DFT results

## bismuth nickel oxide BiNiO3 (No. 161)
SevenNet-l3i5 (machine-learned potential) results
remark: doubtful: it relaxed to a cell whose proportions differ from the given one's by over 8%
min. optical phonon freq. at Γ (imag. as negative): -437.5 1/cm

## A15 GaNb3
BLYP results
average DOS within approximately ±0.2 eV of the Fermi level: 1.611 states/eV per atom